First-principles data

rev-vdW-DF2 run on H2 adsorbed on the Al-terminated NiAl(100) surface (remark: this method missed its lab check) finished: binding energy to the surface (negative if bound) = -0.04 eV
RPBE//rev-vdW-DF2 run on N2O adsorbed on Ru(0001) precovered with 9.8 O per nm², 1.02 nm² cell (remark: the same calculation in rev-vdW-DF2 missed its lab check on clean surfaces) finished: binding energy to the surface (negative if bound) = -0.07 eV
optB88-vdW//rev-vdW-DF2 run on N2 adsorbed on Ir(111) precovered with hexafluoroacetylacetonate at 1.9 per nm², 1.61 nm² cell, hfac: hexafluoroacetylacetonate (remark: the same calculation in rev-vdW-DF2 missed its lab check on clean surfaces) finished: binding energy to the surface (negative if bound) = -0.47 eV
ωB97M-V//r2SCAN+rVV10 run on atomic N adsorbed on fluorinated α-Al2O3(1-102), with 8.2 terminal F and 8.2 bridging F per nm², adsorbate density 0.82 nm^-2 (remark: not checked against measurements; the surface is metastable, as it has a lower form) finished: ΔE_ads (negative means binding) = -0.07 eV, adsorption energy referenced to half a gas-phase N2 molecule = 4.93 eV
r2SCAN+rVV10//rev-vdW-DF2 run on Al(CH3)3 adsorbed on Al/Sc-terminated Al3Sc(111) precovered with 2.5 (MeCp) per nm², 2.03 nm² cell (remark: the same calculation in rev-vdW-DF2 missed its lab check on clean surfaces; the surface itself rearranges; may include a further rebuilding of the surface) finished: binding energy to the surface (negative if bound) = -0.70 eV
r2SCAN+rVV10 run on O3 adsorbed on low-cristobalite SiO2(101) with a surface OCH3 density of 4.9 nm⁻², not dissociated, surface concentration 0.61E14 cm-2 (remark: not checked against measurements; at best metastable, as a reacted form is lower in r2SCAN+rVV10) finished: ΔE_ads (negative means binding) = -0.27 eV
RPBE//rev-vdW-DF2 run on Al/Ru-terminated RuAl(110) with adsorbed N2 (remark: the same calculation in rev-vdW-DF2 missed its lab check) finished: binding energy to the surface (negative if bound) = -0.52 eV, ΔE_f [NH3(g)/H2(g) reference] = 1.09 eV
ωB97M-V//r2SCAN+rVV10 run on W(NtBu)2(NMe2)2 adsorbed on bare β-Ga2O3(010), not dissociated, surface concentration 0.49E14 cm-2 (remark: not checked against measurements; the surface is metastable, as it has a lower form) finished: ΔE_ads (negative means binding) = -4.65 eV
optB88-vdW//rev-vdW-DF2 run on I adatom on Rh(111) precovered with 9.9 CO per nm², periodic surface cell of 1.01 square nanometres (remark: the same calculation in rev-vdW-DF2 missed its lab check on clean surfaces) finished: binding energy to the surface (negative if bound) = -2.37 eV, ΔΔE_ads vs. clean surface (positive = weaker binding) = 0.94 eV
r2SCAN+rVV10//rev-vdW-DF2 run on MoF5 on the (110) surface of molybdenum precovered with 14.3 zinc atoms per nm², periodic surface cell of 1.12 square nanometres (remark: the same calculation in rev-vdW-DF2 missed its lab check on clean surfaces) finished: binding energy to the surface (negative if bound) = -1.97 eV
optB88-vdW//rev-vdW-DF2 run on CH3 adsorbed on Si-terminated tetragonal MoSi2(112) precovered with 2.4 (CH3)3CN per nm², periodic surface cell of 1.65 square nanometres (remark: the same calculation in rev-vdW-DF2 missed its lab check on clean surfaces) finished: binding energy to the surface (negative if bound) = -2.51 eV
optB88-vdW//rev-vdW-DF2 run on Si2Cl6 adsorbed on Si-terminated PtSi(011) (axes b < a < c) precovered with 3.8 PF3 per nm², periodic surface cell of 1.58 square nanometres (remark: the same calculation in rev-vdW-DF2 missed its lab check on clean surfaces; the layer has a lower arrangement that the search missed) finished: binding energy to the surface (negative if bound) = -0.71 eV, ΔΔE_ads vs. clean surface (positive = weaker binding) = -0.04 eV
r2SCAN+rVV10//rev-vdW-DF2 run on Cu(P(CH3)3)(acac) adsorbed on Al-terminated θ-CuAl2(001) precovered with 5.5 C2H5 per nm², 1.83 nm² cell, acac: acetylacetonate (remark: the same calculation in rev-vdW-DF2 missed its lab check on clean surfaces; the surface itself rearranges; an adsorbed state may be short-lived; it may split as it lands) finished: binding energy to the surface (negative if bound) = -0.81 eV
RPBE-D3//r2SCAN+rVV10 run on N2 adsorbed on Si(111), with one Cl on each top Si atom, coverage 0.87 per nm², intact (remark: not checked against measurements) finished: ΔE_ads (negative means binding) = -0.09 eV
RPBE-D3//r2SCAN+rVV10 run on Ru(acac)3 adsorbed on hydroxylated anatase TiO2(001), with 4.7 terminal OH per nm², coverage 0.39 per nm², intact (remark: not checked against measurements; the gap nearly closes, so it's sensitive to the cell and method; the real surface's reconstruction is left out) finished: ΔE_ads (negative means binding) = -1.37 eV
r2SCAN+rVV10 run on O2 on an a-Ta2O5 surface with an OH density of 4.7 nm⁻², not dissociated, surface concentration 0.79E14 cm-2 (remark: not checked against measurements; one small patch, and a learned potential made the glass; the surface is metastable, as it has a lower form) finished: ΔE_ads (negative means binding) = -0.22 eV
rev-vdW-DF2//r2SCAN+rVV10 run on EtSH adsorbed on GaN(10-10), with one OH on each top Ga and one H on each top N, not dissociated, surface concentration 1.01E14 cm-2 (remark: not checked against measurements) finished: ΔE_ads (negative means binding) = -0.43 eV
RPBE//rev-vdW-DF2 run on CH3 adsorbed on Si-terminated NbSi2(10-12) precovered with 13.7 Si per nm², 1.53 nm² cell (remark: the same calculation in rev-vdW-DF2 missed its lab check on clean surfaces; the surface itself rearranges; the layer rearranges into a higher form than its reference, and a lower one may exist; the layer has a lower arrangement that the search missed) finished: binding energy to the surface (negative if bound) = -2.49 eV, ΔΔE_ads vs. clean surface (positive = weaker binding) = -0.46 eV
rev-vdW-DF2 run on Al(Me-amd)Cl2 adsorbed on Al/Cu-terminated η2-CuAl(001) (axes b < c < a), Me-amd: N,N'-dimethylacetamidinate (remark: this method missed its lab check) finished: binding energy to the surface (negative if bound) = -2.06 eV, energy of formation from Al(s), CH4(g), NH3(g), HCl(g) and H2(g) = -1.11 eV